DFT results

orthorhombic Y2Mo3O12 in Pbcn, (011) surface, ending in 2 O (out of 3 O) over Mo (out of MoO), O (out of MoO), O, O, O, O, O (out of 3 O), O, Y2Mo2, 6 O, Y2Mo2, O, 3 O, O, O, O, O, MoO, MoO, O, O, O, O, 3 O and O, from the bulk band edges
functional: HSE06
ionization energy: 9.30 eV

FeCl2·2H2O in C2/m, (010) surface, ending in 2 H over O and FeCl2, from the bulk band edges
functional: r2SCAN+U+rVV10
ionization energy: 5.06 eV

C8H16FeN4Na2O4S2 in P21/c, (001) surface, ending in 2 H (out of CH2) over C (out of CH2), H, H, HN, H, H, CO, C, S, HO, N, C, Na2Fe, C, N, HO, S, C, CO, H, H, HN, H, H, CH2, CH2 and H, from the bulk band edges
functional: HSE06
ionization energy: 5.88 eV

chalcopyrite BeSnAs2 in I-42d, (110) surface, ending in As over BeSn, from the bulk band edges
functional: r²SCAN
ionization energy: 5.10 eV

inverse spinel dizinc stannate in P4122, #91, (001) facet, terminated by half a plane of Zn, with ZnSnO4 beneath, from the bulk band edges
functional: r²SCAN
ionization energy: 6.49 eV
experiment: Zn2SnO4 (Fd-3m): ionisation energy 7.94 eV

orthorhombic distrontium silicide in Pnma, #62, (101) facet, SrSi-terminated, with Sr beneath, from the bulk band edges
functional: r²SCAN
ionization energy: 2.91 eV

KNH2 (potassamide) in P21/m, #11, (111) facet, H-terminated, with N beneath, from the bulk band edges
functional: r2SCAN+rVV10
ionization energy: 3.26 eV

Cd2ZnTe2Se in Cmc21, #36, (310) facet, CdTe-terminated, with CdZnTeSe beneath, from the bulk band edges
functional: HSE06
ionization energy: 5.86 eV